First-principles data

## Ga₅PAs₄ in No. 160, (112̄0) slab, d_slab = 6.0 Å
DFT-PBE results
mean distance to the nearest neighbour: 2.442 Å
distance between the film's outermost nuclei: 4.555 Å
shortest distance between two atoms: 2.348 Å

## MgCdSe2 in P3m1, (11-20) surface, 6.5 Å film
DFT-PBE results
mean distance to the nearest neighbour: 2.568 Å
distance between the film's outermost nuclei: 4.707 Å
shortest distance between two atoms: 2.521 Å

## GaIn₃Se₄ in No. 8, 2D slab, 1-layer slab
PBE+D3(BJ) results
mean distance to the nearest neighbour: 2.589 Å
height between the outermost atoms: 5.376 Å
lattice constant a: 3.956 Å
lattice constant b: 6.868 Å